First-principles data

PbSe₄Sn₃ (Cmmm) by PET-OMAD-S (machine-learned potential) -> ΔE_f -0.5 eV/atom
Hf₂S₈TiZr (Pm) by PET-OMat-S (machine-learned potential) (remark: doubtful: it includes the strain energy of another functional's geometry) -> ΔE_f -1.5 eV/atom
Cl₁₀Cs₃RbTl₂ (Pmm2) by r2SCAN -> ΔE_f -1.6 eV/atom
HgTe₄Zn₃ (Cm) by PBEsol+D3(BJ) (remark: doubtful: it includes the strain energy of another functional's geometry) -> ΔE_f -0.1 eV/atom
BrCl₃Cs₂Sn (I4mm) by MACE-MPA-0 (machine-learned potential) -> ΔE_f -1.7 eV/atom
AlS₂Se₂Ta (P-1) by r²SCAN+D3(BJ) -> ΔE_f -1.0 eV/atom
AlAs₃GaIn₃P₂ (Pm) by MACE-MPA-0 (machine-learned potential) -> ΔE_f -0.3 eV/atom
AgCa₆Cu₁₄MgZn₂ (R3m) by MS-PBEl (remark: doubtful: it includes the strain energy of another functional's geometry) -> ΔE_f -0.1 eV/atom